First-principles data

Q: What does r²SCAN give for wurtzite Al₀.₆₇Sc₀.₃₃N with Ca on 2.08% of the cation sites and O on 2.08% of the anion sites (stress-free, one quasi-random Al31Sc16CaN47O cell)?
A: The longitudinal bulk acoustic wave velocity along the c axis, open circuit is 8.72 km/s.

Task: estimate the r²SCAN result for GaN (wurtzite), Mg content 8.33% and Si content 8.33% of cation sites ((0001) film at -2% biaxial strain, one quasi-random Ga40Mg4Si4N48 cell) (remark: not checked against measurements).
Answer: longitudinal bulk acoustic wave velocity along the c axis, open circuit 8.53 km/s

Task: estimate the r²SCAN result for wurtzite Al0.67Sc0.33N with Lu on 2.08% of the cation sites (stress-free, one quasi-random Al31Sc16LuN48 cell).
Answer: longitudinal bulk acoustic wave velocity along the c axis, open circuit 8.52 km/s

Task: estimate the GGA-PBEsol result for wurtzite-structure GaN with 50% of its cation sites occupied by Sc ((0001) film at -1% biaxial strain, one quasi-random Ga24Sc24N48 cell) (remark: not checked against measurements).
Answer: longitudinal bulk acoustic wave velocity along the c axis, open circuit 6.55 km/s

Q: What does GGA-PBEsol give for wurtzite Al0.75Sc0.25N with Si on 8.33% of the cation sites and C on 8.33% of the anion sites (stress-free, one quasi-random Al32Sc12Si4C4N44 cell)?
A: The longitudinal bulk acoustic wave velocity along the c axis, open circuit is 9.02 km/s.

Q: What does LDA give for wurtzite-structure GaN with 33.3% of its cation sites occupied by Y ((0001) film at +3% biaxial strain, one quasi-random Ga32Y16N48 cell) (remark: not checked against measurements)?
A: The longitudinal bulk acoustic wave velocity along the c axis, open circuit is 6.43 km/s.

Task: estimate the r²SCAN result for AlN (wurtzite), Ca content 16.7% and Zr content 16.7% of cation sites (stress-free, one quasi-random Al32Ca8Zr8N48 cell).
Answer: longitudinal bulk acoustic wave velocity along the c axis, open circuit 8.15 km/s

Q: What does HSE give for wurtzite ZnO with Ca on 25% of the cation sites (stress-free, one quasi-random Zn36Ca12O48 cell) (remark: not checked against measurements)?
A: The longitudinal bulk acoustic wave velocity along the c axis, open circuit is 5.96 km/s.

Task: estimate the HSE result for wurtzite AlN with Y on 25% of the cation sites (stress-free, one quasi-random Al36Y12N48 cell).
Answer: longitudinal bulk acoustic wave velocity along the c axis, open circuit 8.65 km/s

Q: What does r²SCAN give for AlN (wurtzite), Mg content 16.7% and Hf content 16.7% of cation sites ((0001) film at 0% biaxial strain, one quasi-random Al32Mg8Hf8N48 cell) (remark: not checked against measurements)?
A: The longitudinal bulk acoustic wave velocity along the c axis, open circuit is 7.70 km/s.

Task: estimate the LDA result for AlN (wurtzite), Sr content 8.33% and Si content 8.33% of cation sites (stress-free, one quasi-random Al40Sr4Si4N48 cell).
Answer: longitudinal bulk acoustic wave velocity along the c axis, open circuit 9.90 km/s

Task: estimate the HSE result for wurtzite AlN with Be on 8.33% of the cation sites and Hf on 8.33% of the cation sites (stress-free, one quasi-random Al40Be4Hf4N48 cell).
Answer: longitudinal bulk acoustic wave velocity along the c axis, open circuit 8.87 km/s